Computed values

Si dangling bond (backed by two O and one Ge) with added H near the interface of SiO2 on Ge(001), 1.1 Å deep in a-SiO2, measured from interface 2 by HISS (remark: one site in one model; shallow levels aren't counted; a lower structure may be missing) -> single stable charge state over the full range of EF in the Ge gap 0.00 e